First-principles data

r²SCAN run on platinum (Fm-3m, #225), Ar at a vacancy trap site, Ar next to 12 Pt (remark: run without spin, though r2SCAN would give the crystal moments) finished: shortest Ar-Pt distance = 2.85 Å, distance of Ar from the nearest ideal Pt site (a vacated one) = 0.00 Å